Computed values

According to HSE06 on r2SCAN geometries, a Zn atom (bonded to 4 O; 3.68 Å from the defect) at an O vacancy holding one H (charge +1; as H on metal; the missing O was bonded to 4 In; nearest metals In at 2.1 Å, In at 2.2 Å, In at 2.4 Å, In at 2.7 Å and Zn at 3.0 Å) in amorphous In-Ga-Zn-O (In:Ga:Zn = 2:1:3) (remark: such values missed their lab check; a learned potential made the glass) has a quadrupole coupling C_Q of ⁶⁷Zn of 19.8 MHz.
At the HSE06 on r2SCAN geometries level, a Zn atom (neighbours O at 1.97, 1.99 and 2.03 Å; H at 1.56 Å; nearest metal Zn at 2.90 Å; 1.56 Å from the defect) at interstitial H (charge -1; as H on metal; nearest metals Zn at 1.6 Å, Ga at 2.6 Å, Zn at 2.7 Å, Zn at 3.0 Å and Ga at 3.0 Å) in amorphous Ga-Zn-O with Ga:Zn = 1:5 (remark: such values missed their lab check; a learned potential made the glass; usually not the lowest form at this charge; includes a lasting rearrangement of the glass) shows a quadrupole coupling C_Q of ⁶⁷Zn of 28.4 MHz and a field-gradient asymmetry η of 0.89.
According to LAK on r2SCAN geometries, a Zn atom (bonded to 4 O; 2.77 Å from the defect) at an O vacancy holding two H (charge +2; as one H on metal and a hydroxyl; the missing O was bonded to 4 Zn; nearest metals Zn at 1.9 Å, Zn at 2.0 Å, Zn at 2.2 Å, Zn at 2.4 Å and Zn at 2.7 Å) in amorphous In-Zn-O with In:Zn = 1:5 (remark: such values missed their lab check; a learned potential made the glass) has a quadrupole coupling C_Q of ⁶⁷Zn of 21.1 MHz.
At the LAK on r2SCAN geometries level, a Zn atom (bonded to 4 O; 3.69 Å from the defect) (the higher in coupling of 2 such) at an O vacancy (charge 0; the missing O was bonded to 1 In and 3 Zn; nearest metals Zn at 1.5 Å, In at 1.9 Å, Zn at 2.3 Å, Zn at 2.5 Å and Zn at 3.7 Å) in amorphous In-Ga-Zn-O (In:Ga:Zn = 2:1:2) (remark: such values missed their lab check; a learned potential made the glass) shows a quadrupole coupling C_Q of ⁶⁷Zn of 12.1 MHz.